Computed values

At the DFT (r2SCAN) level, monoclinic LaScGeO5 (C2/c) shows a mean electron mass of 0.58 electron masses.

According to DFT (r2SCAN), tetragonal Ca2Ir4Ga3Ge (P-4m2) has an absorption of a small sphere in water (400 to 700 nm) of 17 μm²/μm³ and an absorption of a small sphere in water (700 to 1350 nm) of 5.2 μm²/μm³.

At the DFT (r2SCAN) level, hexagonal ZnHf4N3 (P63/mmc) shows a states at the Fermi level of 0.32 per eV per atom.

At the DFT (r2SCAN) level, NbVIr6 (P-6m2) shows an interband ε2 (0.5 eV) of 34, an interband ε2 (0.75 eV) of 31, an interband ε2 (1 eV) of 34, an interband ε2 (1.25 eV) of 29, an interband ε2 (1.5 eV) of 39 and an interband ε2 (2 eV) of 44.

At the DFT (r2SCAN) level, orthorhombic Sc6Si5 (Ibam) shows a volume of 18.9 Å³ per atom.

At the r²SCAN+rVV10 level, tetragonal SrPbS2 (P4/mmm) shows an electron density of states mass of 0.38 m_e, an effective density of conduction states at 300 K of 5.9e+18 per cm³, a distance to the next conduction band of 0.37 eV, a hole mass of 0.18 m_e, a hole density of states mass of 0.27 m_e and an effective density of valence states at 300 K of 3.6e+18 per cm³.

According to DFT (r2SCAN), tetragonal MnRh6Zn (P4/mmm) has a states at the Fermi level of 1.03 per eV per atom.

At the DFT (r2SCAN) level, trigonal Y2Pd6Sn (P-3m1) shows a states at Fermi level with spin-orbit coupling of 0.42 per eV per atom.

At the r²SCAN+U level, CaLa2MnO6 (R-3) shows a hole mass (in the ab plane) of 2.4 m_e and a hole mass (along c) of 2.2 m_e.

According to DFT (r2SCAN), orthorhombic MgIrAl2 (Cmcm) has a volume of 17.0 Å³ per atom.

At the r²SCAN+rVV10 level, tetragonal C8H24N2O4S (P42/nmc) shows an energy of formation of -0.37 eV per atom.

According to DFT (r2SCAN), orthorhombic Li4Sr3P4 (Immm) has a mean electron mass of 0.55 electron masses.